Simulation summary

hafnium zirconium niobium sulfide (HfZrNbS<sub>6</sub>) (P312) / PET-MAD-S 1.6 (machine-learned potential) (remark: doubtful: it includes the strain energy of another functional's geometry) / formation energy: -1.59 eV per atom
iron rhodium silicide (FeRh<sub>4</sub>Si<sub>2</sub>) (R-3m), (10-11) facet, 6.9 Å film / r2SCAN meta-GGA / net magnetic moment: 0.66 μB per atom
O<sub>8</sub>Si<sub>3</sub>Zn<sub>2</sub> (C2/m), neutral O vacancy (VO) (next to 1 Si), 39-atom cell / DD-r2SCANH / theoretical widest gap near the Fermi level: 5.643 eV / theoretical gap between filled and empty levels: 5.643 eV
SrTa3O6 (R3m), neutral Ta vacancy, 50-atom cell / r2SCAN meta-GGA / density of states within about 0.4 eV of the Fermi level: 0.330 states/eV per atom
lithium rhenium nitride (Li<sub>5</sub>ReN<sub>4</sub>) (Pmmn), (010) facet, 6.7 Å film / MS-PBEl (remark: doubtful: it includes the strain energy of another functional's geometry) / surface energy: 0.89 J/m²
Se<sub>8</sub>Sn<sub>3</sub>Te (R-3m) / rVV10 / formation energy: -0.21 eV per atom
B<sub>2</sub>S<sub>5</sub>Sr<sub>2</sub> (P1), K incorporated on the Sr sublattice (KSr) (8-fold site), 1 in 8 / HSE06 hybrid DFT / theoretical widest gap near the Fermi level: 2.473 eV / theoretical gap between filled and empty levels: 1.065 eV / net spin moment of the cell: 1 μB / largest spin moment on one atom: 0.250 μB
scandium hafnium titanium antimonide (ScHfTi<sub>2</sub>Sb<sub>2</sub>) (I4mm), (100) facet, 7.9 Å film / r2SCAN+SOC (remark: doubtful: it includes the strain energy of another functional's geometry) / surface energy: 1.64 J/m²